Calculations on rhombohedral N3Na with WC yield an effective mass of electrons of 1.49 m₀.